When the etch step (*O)3SiF + HF(g) → (*O)2SiF2 + *OH (HF breaking the Si-O back bond, with a neighbouring group of the surface as the proton's relay) on α-quartz SiO2(10-10) with 7.6 × 10¹⁴ vicinal silanols cm⁻² (1.31 nm² slab model) is calculated with HSE06-D3(BJ)//r2SCAN+rVV10 (remark: r2SCAN+rVV10 missed its lab check on barriers), the activation energy Ea with respect to the adsorbed reactant state is 1.89 eV, the ΔE‡ measured from the separated reactants is 1.24 eV and the activation energy of the reverse reaction is 1.54 eV.
We ran r2SCAN+rVV10 on a freestanding HfO2 membrane with (100) faces and 6 cation layers, derived from the antipolar orthorhombic Pbca polymorph (NH3 adsorbed on both surfaces at 2 per 26 Å² each, indexed to lattice parameters 10.0, 5.2 and 5.0 Å) (remark: not checked against measurements; sensitive to the arrangement of H; the k-mesh can miss a band edge) and found that its χ (bulk CBM, two-surface average) is -0.29 eV.
When the reaction MoO(EtCp)* → Mo(EtCp)* + O* on Mo(110) is calculated with harmonic transition-state theory on RPBE//rev-vdW-DF2 (remark: an adsorbate's ring lies on the surface, and has nearly left its metal), the log10 of the reverse rate coefficient in s⁻¹ per surface site at 300 °C, for unit coverages of the reacting species is 11.4.
When a surface O atom (bonded to H and In, and to In of the adsorbate; 0.4 Å above the adsorbate-free surface's top heavy atom) beside intact adsorbed (3-dimethylaminopropyl)dimethylindium on amorphous InGaZnO4 surface at a coverage of 6.9 OH per nm² (at a coverage of 0.86/nm²) is calculated with r2SCAN ΔSCF on r2SCAN+rVV10 geometries (remark: its lab check passed, but had no case like this; one small patch, and a learned potential made the glass; the surface is metastable, as it has a lower form; partly dissociated, with a bond stretched by over 18%; a bond of the surface opens), the binding energy Eb of the oxygen 1s level with respect to the vacuum level of the surface without adsorbates (calibrated to one measured line) is 536.17 eV, the O 1s chemical shift referenced to the substrate's own O 1s line is 1.62 eV, the initial-state part of BE(O 1s) − BE(substrate O 1s) is 0.55 eV and the final-state contribution to the O 1s core-level shift relative to the substrate peak is 1.07 eV.
We ran rev-vdW-DF2 on the reaction CH3C(CH2)CH2* → tmm* + H* on Hf/N-terminated HfN(100) (tmm: trimethylenemethane) and found that its TS C···H distance (bond cleavage) is 1.76 angstrom, its absolute value of the transition-state imaginary frequency, frozen slab is 742 cm⁻¹, its q_Bader(ads) at the TS is -1.31 e and its ΔE_ZPE‡ for the forward reaction is -0.21 eV.
When the vacancy–Y complex (VO–YZr) in ordered Hf0.5Zr0.5O2 (space group Pc) (polar orthorhombic phase, Hf and Zr in alternate (001) planes, charge 0, spin 1/2, on the O site with 1 Hf and 2 Zr at a mean 2.11 Å, about C1 symmetry, nucleus: Hf with 7 O at 2.04 to 2.27 Å, 3.52 Å from the atom with the most spin) is calculated with r2SCAN on HSE06 geometries, the atomic spin population (Voronoi partitioning) is 0.006 electrons.
When an ordered monolayer of the sulfonic acid C8H18O3S (R-SO3H → RSO3* + H*, R = octyl, H* on a surface anion) on bare tetragonal SrTiO3(001), SrO-ended is calculated with optB88-vdW on rev-vdW-DF2 geometries (remark: this kind of calculation missed its lab check), the surface density that minimises the energy per adsorbed molecule (2.2, 3.3 and 4.95 compared) is 2.20 molecules/nm².
We ran r2SCAN on r2SCAN+rVV10 geometries on a C atom (in C2H3O2; bonded to 2 O and C) of the adsorbed product of the step OH* + AcOH → OAc* + H2O on hydroxylated rutile SnO2(110), 4.7 OH_t and 4.7 OH_b per nm² (at a coverage of 0.78/nm²) (remark: the product may have lower forms) and found that its Bader charge on C in the ground state is 1.65 e, its Bader charge on core-ionised C, counting the hole's positive charge is 0.49 e and its Bader electrons gained by the adsorbate upon core-hole creation (overestimates the charge transfer) is 0.21.
When polar orthorhombic (Pca21) HfO2 with Al on 12.5% of the cation sites and W on 6.25% of the cation sites (stress-free, one quasi-random Hf26Al4W2O64 cell, uniform polarization reversal with the polar and spacer layers swapping roles) is calculated with PBEsol (remark: the same calculation in r2SCAN+rVV10 missed its lab check; real films switch at far lower fields), the ideal coercive field from the steepest point of the switching energy profile, forward is 6.3 MV/cm and the ideal coercive field from the steepest point of the switching energy profile, backward is 12.1 MV/cm.
We ran G0W0@ωB97X-D3(BJ)//ωB97X-D3(BJ) on gaseous SiBr(NMe2)3 (name: bromotris(dimethylamino)silane) and found that its ionisation energy of occupied level 1, counted from the highest, degenerate levels grouped is 8.7 eV, its ionisation energy of occupied level 2, counted from the highest, degenerate levels grouped is 10.3 eV, its ionisation energy of occupied level 3, counted from the highest, degenerate levels grouped is 12.1 eV, its ionisation energy of occupied level 4, counted from the highest, degenerate levels grouped is 12.5 eV, its ionisation energy of occupied level 5, counted from the highest, degenerate levels grouped is 12.6 eV and its ionisation energy of occupied level 6, counted from the highest, degenerate levels grouped is 13.2 eV.
When gaseous CF3COOH (name: trifluoroacetic acid) is calculated with G0W0@ωB97X-D3(BJ)//ωB97X-D3(BJ) (remark: not checked against measurements), the ionisation energy of occupied level 10, counted from the highest, degenerate levels grouped is 20.3 eV, the ionisation energy of occupied level 11, counted from the highest, degenerate levels grouped is 21.0 eV, the ionisation energy of occupied level 12, counted from the highest, degenerate levels grouped is 22.8 eV, the ionisation energy of occupied level 13, counted from the highest, degenerate levels grouped is 25.4 eV, the ionisation energy of occupied level 14, counted from the highest, degenerate levels grouped is 33.2 eV and the ionisation energy of occupied level 15, counted from the highest, degenerate levels grouped is 35.6 eV.
When a Ga atom (bonded to 4 O; to 5 O without the defect; 2.31 Å from the defect) at an O vacancy (charge +2; the missing O was bonded to 3 Ga and 1 Zn; nearest metals Ga at 2.1 Å, Ga at 2.3 Å, Ga at 2.3 Å, Zn at 2.4 Å and Ga at 3.0 Å) in amorphous In-Ga-Zn-O (In:Ga:Zn = 1:3:2) is calculated with HSE06 on r2SCAN geometries (remark: such values missed their lab check; a learned potential made the glass), the ⁷¹Ga NMR quadrupolar coupling parameter C_Q is 15.0 MHz.
When P on Te's site next to P on Te's site in zinc-blende CdTe (space group F-43m) (charge +1, C2v symmetry, local vibrational mode: the 2nd highest of 5, shared by the defect's P and P) is calculated with PBEsol at r2SCAN's lattice, the harmonic frequency calculated in the 64-atom host supercell with one k-point is 299 cm⁻¹.
When one N2 molecule on free-standing monolayer 1H-MoS2 with a vacancy of one Mo and three of its S neighbours (cut from the upper face) is calculated with RPBE-D3(0) on r2SCAN+rVV10 geometries (remark: r2SCAN+rVV10 missed its lab check on the few such cases measured; the defect has reconstructed, with an atom moved to another site; one such state, which may not be the lowest), the energy of the chemisorbed state relative to the free gas molecule is 0.167 eV.
We ran binary-encounter-Bethe (BEB) theory on G0W0 levels//ωB97X-D3(BJ) on gaseous BF3(PMe3) (name: trifluoro(trimethylphosphine)boron) (remark: not checked against measurements) and found that its Maxwellian-averaged ionization rate coefficient at an electron temperature of 2 eV is 1.4e-16 m³/s, its Maxwellian-averaged ionization rate coefficient at an electron temperature of 3 eV is 1.6e-15 m³/s, its Maxwellian-averaged ionization rate coefficient at an electron temperature of 5 eV is 1.4e-14 m³/s and its Maxwellian-averaged ionization rate coefficient at an electron temperature of 10 eV is 9.3e-14 m³/s.
When an O atom (neighbours Ga at 1.86 Å (which has 4 O), Ga at 1.89 Å (5 O), In at 2.08 Å (4 O); 3.21 Å from the defect) at an O vacancy holding one H (charge 0; as H on metal; the missing O was bonded to 1 In and 2 Ga; nearest metals Ga at 1.7 Å, Ga at 2.1 Å, In at 3.0 Å, Ga at 3.2 Å and Ga at 3.3 Å) in amorphous In-Ga-Zn-O (In:Ga:Zn = 1:4:1) is calculated with LAK on r2SCAN geometries (remark: a learned potential made the glass; it may ionize in a larger cell; this form is never the stable one in HSE06), the s-orbital spin population in the atom's PAW sphere is 0.006 electrons and the atomic p spin population (PAW sphere) is 0.047 electrons.
When near-surface P diffusion into the Si-terminated PtSi(011) slab (b<a<c, 1.3 P/nm², from the preferred site on the surface down to the preferred site no deeper than 2.37 Å) is calculated with BEEF-vdW + harmonic transition-state theory on rescaled rev-vdW-DF2 geometries and vibrations (remark: not checked against measurements; the saddle leads to a state with a displaced host atom), the log₁₀[k(200 °C)/s⁻¹] is -16.6, the log₁₀[k(300 °C)/s⁻¹] is -11.6 and the log₁₀[k(400 °C)/s⁻¹] is -8.0.
We ran r2SCAN+rVV10 on the band of the O-H stretch of OH bonded to two Al (the higher in wavenumber of 2 such; 3 modes per cell) at the reacting site before the step Ru(chd)(CO)3 → Ru(chd)(CO)2* + CO (chd = 1,3-cyclohexadiene) on hydroxylated α-Al2O3(0001) surface with 15.3 bridging OH groups per nm² (A_cell = 1.4 nm²) (remark: not checked against measurements) and found that its integrated IR absorption intensity per cell, polarised along the surface normal is 36 km/mol.
When Os solute atom at an Re lattice site near the I2 SF on (0001) of hexagonal Re (space group P63/mmc) is calculated with r2SCAN (remark: not checked against measurements), the E_seg at the site nearest the fault plane, negative for binding is 0.194 eV and the segregation energy at the lowest-energy site near the fault (negative = bound) is -0.007 eV.
We ran PBE0-D3(BJ)/SMD//B3LYP-D4 on HF-driven Si-O bond rupture in SiF-O at a corner of the triangular prism Si6O9, along the edge between its two triangles, with H on the other corners, in water (cluster model of SiO2) (associative pathway, 3 additional explicit waters, etchant concentration 1 mol/L) (remark: this method missed its lab check; the change with temperature is unreliable) and found that its log₁₀(k_TST/s⁻¹) per bond (80 °C, [etchant] = 1 M) is 3.0.
We ran rev-vdW-DF2 on CH2CHCCH/Rh(100) (remark: this method missed its lab check) and found that its adsorption energy E_ads (negative = bound) is -4.14 eV and its formation energy (reference species: CH4(g), H2(g)) is 2.76 eV.
We ran ωB97X-D3(BJ) on the gas-phase oxidative addition Ir(EtCp) + Cl2 → Ir(EtCp)Cl2 and found that its Hirshfeld stockholder charge of the first reactant's iridium atom is 0.04 e, its d(Cl–Cl) of the reacting bond in the second reactant is 1.98 angstrom, its Mayer bond order (MBO) of the second reactant's reacting Cl–Cl bond is 1.10 and its partial atomic charge (Hirshfeld) on the reacting chlorine of the second reactant is 0 e.
When an H atom (of a hydroxyl; nearest O at 0.978 and 2.15 Å; its O has In at 2.15 Å (which has 6 O), In at 2.16 Å (5 O)) at interstitial H (charge -1; as a hydroxyl; nearest metals In at 2.6 Å, In at 2.7 Å, In at 2.8 Å, Zn at 3.2 Å and In at 3.2 Å) in amorphous In-Ga-Zn-O (In:Ga:Zn = 4:1:1) is calculated with LAK on r2SCAN geometries (remark: such values missed their lab check, which had only other elements; a learned potential made the glass; it may ionize in a larger cell; metals trap two of the electrons, and in HSE06 such forms are almost never as stable as charge +1), the ²H quadrupole coupling constant C_Q is 0.259 MHz and the ηQ is 0.05.
When heavily selenium-doped In2O3 (Ia-3) with 4.17% oxygen-site substitution (1.9×10²¹ cm⁻³) (neutral dopants in a periodic supercell, undoped r2SCAN lattice parameters, without SOC) is calculated with LAK on r2SCAN geometries (remark: not checked against measurements), the calculated first moment of the Se p gap-state energy referenced to the VBM is 0.53 eV, the calculated onset of the Se p impurity band in the band gap, measured from the valence band top is 0.13 eV, the calculated upper bound of the Se p-derived gap state, referenced to the valence band edge is 0.77 eV, the electron filling of the selenium p level in the bandgap is 100 % and the Se character of the Se p-like in-gap state is 28 %.